Computed values

Formula	Symmetry	Functional	Remark	Result
Co$_{2}$Fe$_{19}$Ta$_{19}$Zr$_{2}$Sr$_{8}$Sb$_{21}$S$_{8}$	P3m1, no. 156	r²SCAN	the magnetic order is undecided	abs((N_↑ − N_↓)/(N_↑ + N_↓)) at E$_{F}$ 28 %
NiFe$_{3}$	P4/mmm, no. 123	r²SCAN	-	abs((N_↑ − N_↓)/(N_↑ + N_↓)) at E$_{F}$ 51 %; magnetic energy difference ΔE = E$_{other}$ − E$_{FM}$ (lowest-energy other order) 150 meV per magnetic atom